We ran DFT (r2SCAN) on BiMg2VO6 (Pnma) and found that its V/N is 13.2 A^3/atom.

When BaAgAl2 (Cmcm) is calculated with DFT (r2SCAN), the V/N is 26.1 A^3/atom.

We ran DFT (r2SCAN) on Sc6CoBi2 (P-62m) and found that its V/N is 22.8 A^3/atom.

We ran DFT (r2SCAN) on HfMo2Nb (Fm-3m) and found that its V/N is 17.3 A^3/atom.

We ran r2SCAN+U+rVV10 on Br5CsCuTl2 (I422) and found that its V/N is 32.0 A^3/atom.

When Ge2LiPt2Y (P-3m1) is calculated with DFT (r2SCAN), the V/N is 17.6 A^3/atom.

When Ca3Ge2Si2 (Immm) is calculated with DFT (r2SCAN), the V/N is 22.9 A^3/atom.

When AgBa4Ir (C2/c) is calculated with DFT (r2SCAN), the V/N is 43.0 A^3/atom.